First-principles data

formula  space group  case  functional  remark  average residual resistivity per at.% over crystal directions, dilute limit [μΩ cm per at.%]
hexagonal Al5W  P6322  defect pair of N at an interstitial site and a vacant W site  RPBE + defect scattering theory  not checked against measurements; only the initial slope, as a whole at.% may add far less  114